Computed values

According to PBEsol ΔSCF on r²SCAN+rVV10 geometries, an I atom (bonded to Si, and to Ir of the surface; one of 2 alike) of intact adsorbed SiH2I2 on bare Ir(111) slab (coverage 0.98 per nm²) (remark: not checked against measurements; at best metastable, as a reacted form is lower) has a chemical shift of the iodine 3d5/2 binding energy relative to iodine bonded to silicon in SiH2I2 vapour, corrected by adding the work function of the adsorbate-free surface of -0.56 eV.